Simulation summary

formula & space group & theory & result \\
\hline
rhenium cobalt boride (ReCoB) & Pnma & r²SCAN & worst-axis ρ$_{0λ}$ 23.6 ×10⁻¹⁶ Ω m² \\
Mg$_8$In$_3$Ga$_2$ intermetallic & Cmmm & r²SCAN & intraband plasma frequency 3.82 eV; square root of the mean-square Fermi velocity 6.87 ×10⁵ m/s; figure of merit ρ$_{0λ}$ 24.7 ×10⁻¹⁶ Ω m²; minimum unscreened plasma frequency 3.57 eV; largest intraband plasma frequency 4.01 eV; electrical resistivity times electron mean free path (ρ·λ) for transport along the best axis 21.0 ×10⁻¹⁶ Ω m² \\